HSE06 hybrid DFT run on trigonal Co2 Cu3 Ti5 (#156) finished: electronic DOS in a window of about ±0.2 eV centered on the Fermi energy = 0.444 states/eV per atom, spin polarisation near the Fermi level = 1.23 %, largest atomic spin magnetic moment = 2.079 μ_B
r2SCAN meta-GGA run on La6Co2Mn (P-31m) (remark: doubtful) finished: electronic DOS in a window of about ±0.2 eV centered on the Fermi energy = 0.872 states/eV per atom